Crystal	Space group	Method	Result
FeNbSe3	P2_1/m, monoclinic	r²SCAN+rVV10	ρ 5.83 g/cc; energy above the convex hull of competing phases 34 meV/atom; cohesive energy of the solid 4.67 eV/atom; DOS(E_F) 0.11 per eV per atom
CdSnTeO6	P312	HSE06 hybrid DFT	calculated E_g 3.31 eV
U3Ge	Pm-3m	r2SCAN meta-GGA	V/N 19.7 Å^3/atom
BeCdP4Sn2	I-4, tetragonal	evGW0	calculated E_g 1.72 eV